DFT results

Crystal  Space group  Theory  Formation energy [eV/atom]
AlGaMgS3Se  Cc  DFT-PBEsol  -0.96